DFT results

## Sr2CuCl6 (No. 14)
r2SCAN+rVV10 results
average volume per atom: 24.3 A^3/atom

## C5H4ClNO (No. 43)
r2SCAN+rVV10 results
n(N 2p) per atom summed over filled states: 3.6
occupied N 2p band center relative to the valence band maximum: -4.29 eV
n(Cl 3p) per atom summed over filled states: 5.1
occupied Cl 3p band center relative to the valence band maximum: -3.19 eV

## SrB2Se4 (No. 14)
r2SCAN results
second-order elastic constant C11: 73.2 GPa
second-order elastic constant C12: 27.0 GPa
second-order elastic constant C13: 25.1 GPa
second-order elastic constant C22: 88.9 GPa
second-order elastic constant C23: 25.0 GPa
second-order elastic constant C33: 71.8 GPa

## Pt2SeS3 (C2/m)
r2SCAN+rVV10 results
mean Bader basin volume V_Bader of Pt: 16.2 Å^3
mean Bader basin volume V_Bader of Se: 23.9 Å^3
mean Bader basin volume V_Bader of S: 22.6 Å^3

## Na2BiNpO6 (P21/c)
r2SCAN results
mean Bader effective charge Q_B of Na: 0.89 e
mean Bader effective charge Q_B of Bi: 2.05 e
mean Bader effective charge Q_B of Np: 2.91 e
mean Bader effective charge Q_B of O: -1.12 e

## AgScTe3 (No. 11)
r2SCAN+rVV10 results
average volume per atom: 29.0 A^3/atom

## ICl (No. 14)
r2SCAN+rVV10 shifted to the HSE06 gap results
long-wavelength index of refraction: 2.40
optical dielectric constant: 5.75
n(589 nm): 2.66
optical anisotropy Δn in the long-wavelength limit: 1.082
birefringence at 589 nm: 1.423
direct optical absorption onset E_onset at 1 μm⁻¹: 2.53 eV

## TlCrGe2Br8 (No. 147)
r2SCAN+U+rVV10 shifted to the HSE06 gap results
theoretical absorption onset energy minus bandgap: 0.22 eV
direct optical absorption onset E_onset at 10 μm⁻¹: 3.65 eV
direct absorption coefficient at 589 nm: 0.00 per μm
ideal solar cell efficiency for a 0.5 μm thick absorber with direct absorption only: 9.5 %